{"formula": "zinc-blende InP", "sg": "F-43m, no. 216", "case": "native P interstitial, charge 0, spin 1/2, about Cs symmetry, nucleus: P with 4 In at 2.52 to 2.56 Å, 4.16 Å from the atom with the most spin, mean of 2 alike", "xc": "HSE", "remark": "the isotropic part lacks core polarization", "weakest principal phosphorus-31 hyperfine coupling [MHz]": 22.9, "median-magnitude eigenvalue of A(³¹P) [MHz]": 23.0, "³¹P A-tensor principal component of greatest magnitude [MHz]": 34.2}